Q: What does PET-OMat-S (machine-learned potential) give for Lu substituting for Ti in C15 TiCr2 (1 in 8)?
A: The ΔE_sub is 1.46 eV.

Q: What does HSE06 give for the (11-20) surface of LiAuH2 [R-3m] (14.1 Å film)?
A: The ionisation energy is 5.21 eV.